Computed values

| compound | symmetry | functional | result |
|---|---|---|---|
| InLa7 | Fm-3m | r2SCAN | ε2^inter(0.5 eV) 156; ε2^inter(0.75 eV) 100; ε2^inter(1 eV) 78; ε2^inter(1.25 eV) 38; ε2^inter(1.5 eV) 28; ε2^inter(2 eV) 23 |
| Al2Fe | Fd-3m | r2SCAN | elastic constant C11 234 GPa; elastic constant C12 55.5 GPa; elastic constant C44 54.5 GPa |